At the r²SCAN level, the recoil ejection of HfF5 from the surface of fluorinated monoclinic HfO2(-111), with 18.3 F per nm² (kick along the outward normal to the group HfF5 as a whole with ligands that it shared with its neighbours, which has 3 Hf-O and 7 F-Hf bonds to the surface and whose Hf lies 1.78 Å below the highest atom, 1.31 nm² cell at 0 K) (remark: not checked against measurements) shows a neutral HfF5 removal energy at frozen geometry of 19.29 eV.
According to r²SCAN, the recoil ejection of SiBr from the surface of H-terminated Si(111) (initially one H per surface Si) with 7.8 H atoms per nm² replaced by Br (SiBr group with 3 Si–Si bonds to the solid and its Si at 2.23 Å below the outermost atom, launched as a whole along the outward normal, 1.15 nm² surface cell, T = 0 K) (remark: this method missed its lab check on differences between elements' cohesive energies) has a neutral SiBr removal energy at frozen geometry of 6.06 eV.